Simulation summary

According to ωB97X-D3(BJ), gaseous Ti(N(CH3)2)3(SiH3) has a net dipole moment of 3.65 D.
At the LAK on r2SCAN geometries level, an O atom (bonded to 2 In and 1 Ga; 3.23 Å from the defect) at interstitial H (charge -1; as a hydroxyl; nearest metals In at 2.5 Å, Zn at 2.6 Å, In at 2.7 Å, In at 2.7 Å and In at 3.0 Å) in amorphous In-Ga-Zn oxide (In:Ga:Zn = 4:1:1) (remark: such values missed their lab check; a learned potential made the glass; it may ionize in a larger cell; metals trap two of the electrons, and in HSE06 such forms are almost never as stable as charge +1) shows an electric quadrupole coupling constant C_Q of the O-17 nucleus of 3.16 MHz.